AuZr3N2 (Cmcm, no. 63), (150) slab / DFT (r2SCAN) / surface formation energy: 1.70 J/m^2
CsCl-type LaAg (Pm-3m), (100) surface / DFT-PBE / surface formation energy: 0.93 J/m^2